[r2SCAN] Ca2PoF2 (I4/mmm): electron effective mass = 1.10 m_e
[r2SCAN] Na2Ca3B5O8(SO4)2(OH)2Cl (C2/c): electron effective mass = 0.57 m_e
[r2SCAN+rVV10] Ba3AgNbS6 (R-3c): electron effective mass = 0.85 m_e
[r2SCAN+rVV10] RbTlRe2O8 (P-3m1, trigonal): electron effective mass = 2.30 m_e